Simulation summary

Calculations on Co₆CuRuAl₄ (No. 107) with PBEsol yield a Poisson's ratio (Hill average) of 0.310, a longitudinal speed of sound in a polycrystal of 6.308 km/s, a transverse speed of sound in a polycrystal of 3.311 km/s and an elastic Debye temperature of 487.1 K.

With PBEsol, we obtain for Nb3Ru (Pm-3n) a Poisson's ratio (Hill average) of 0.345, a longitudinal speed of sound in a polycrystal of 5.892 km/s, a transverse speed of sound in a polycrystal of 2.866 km/s and an elastic Debye temperature of 376.0 K.

With PBEsol, we obtain for antiperovskite Sr3NSb (Pm-3m) a Poisson's ratio (Hill average) of 0.178, a longitudinal speed of sound in a polycrystal of 4.655 km/s, a transverse speed of sound in a polycrystal of 2.912 km/s and an elastic Debye temperature of 317.6 K.

With PBEsol, we obtain for Hf₂PtNi (No. 38) a Poisson's ratio (Hill average) of 0.369, a longitudinal speed of sound in a polycrystal of 4.085 km/s, a transverse speed of sound in a polycrystal of 1.860 km/s and an elastic Debye temperature of 242.0 K.

Calculations on AlAs (under 6 GPa) with PBEsol yield a Poisson's ratio (Hill average) of 0.322, a longitudinal speed of sound in a polycrystal of 6.130 km/s, a transverse speed of sound in a polycrystal of 3.140 km/s and an elastic Debye temperature of 377.6 K. Measurements on AlAs (F-43m) at ambient pressure find a longitudinal speed of sound of 5.7 km/s (approximate, derived from GaAs/AlAs superlattice line frequencies with elastic model, along growth axis, Raman folded acoustic phonons). Measurements on AlAs (sphalerite, F-43m) at ambient pressure find a Debye temperature of 417 K. Measurements on AlAs (zincblende, F-43m) at ambient pressure find a Poisson's ratio of 0.3.

With PBEsol, we obtain for Li₂CuPS₄ (No. 82) (remark: doubtful: two programs disagree under PBEsol) a Poisson's ratio (Hill average) of 0.323, a transverse speed of sound in a polycrystal of 2.687 km/s and an elastic Debye temperature of 340.4 K.

Calculations on CaBe₃ (No. 194) with PBEsol (remark: doubtful) yield a Poisson's ratio (Hill average) of 0.235.

Calculations on ZrFeIrIn (No. 216) with HSE06 yield a Poisson's ratio (Hill average) of 0.249, a longitudinal speed of sound in a polycrystal of 5.447 km/s, a transverse speed of sound in a polycrystal of 3.148 km/s and an elastic Debye temperature of 411.5 K.